Computed values

At the r2SCAN ΔSCF on r2SCAN+rVV10 geometries level, a surface Zn atom (bonded to 3 O, and to C of the adsorbate; level with the adsorbate-free surface's top heavy atom) beside the adsorbed product of the step AlMe3 → AlMe2* + Me* on clean wurtzite ZnO(10-10) (coverage 0.75 per nm²) (remark: its lab check passed, but had no case like this; its calibration, in a metal, may not carry over; the product may have lower forms) shows a Zn 2p3/2 binding energy (referenced to the vacuum level of the adsorbate-free surface, calibrated to one measured line) of 1026.95 eV.